Cd2Si2As3P (space group #5) by TASK -> theoretical difference between the minimum direct gap and the fundamental gap with the TASK functional 0.00 eV
beta-iron disilicide by r²SCAN -> BTE-calculated LTC along the a axis at 300 K using r2SCAN 26.59 W/m·K, phonon thermal conductivity along b at 300 K from r²SCAN Boltzmann transport calculations 26.92 W/m·K, lattice thermal conductivity along the c axis at 300 K (BTE, r2SCAN) 27.23 W/m·K, phonon MFP at 50% of cumulative κL at 300 K from the Boltzmann transport equation with r2SCAN 53.9 nm, direction-averaged phonon thermal conductivity of the isotopically pure crystal at 300 K from the Boltzmann transport equation with r2SCAN 27.83 W/m·K, four-phonon scattering rate of heat-carrying phonons normalized to their total rate at 300 K (Boltzmann equation, r2SCAN functional) 3.0 % [measured: thermal conductivity = 4 W/(m K) (β, 300 K, lattice part, n-type), thermal conductivity = 12.2 W/(m K) (polycrystal, 293 K)]
Sn3Pd2La3 (010) surface (space group #63) by r²SCAN -> vacuum work function 2.85 eV
HgMgSe2 (space group #31) by HSEsol -> low-frequency dielectric constant 11.1
Hf4NiP (space group I422) by r²SCAN -> atomic volume 17.7 Å³/atom
SnNiTh (space group #216) by HSE06 -> theoretical Eg^dir 0.61 eV
FePtO4 (space group Cmmm) by Boltzmann equation in r2SCAN+U (remark: without scattering by electrons or spins; metallic, and in good metals electrons carry most of the heat; the lattice part leaves out scattering by electrons, so may be too high) -> ratio of κph along the most conductive direction to that along the least conductive (300 K, Boltzmann equation, r²SCAN+U) 3.79, lattice thermal conductivity along the least conductive direction at 300 K (BTE, r2SCAN+U) 18.01 W/m·K, isotropically averaged lattice contribution to the thermal conductivity at 300 K (DFT+U, r2SCAN functional) 39.42 W/m·K
Os3RuY2 (space group #194) by r²SCAN -> ΔEf -0.34 eV atom⁻¹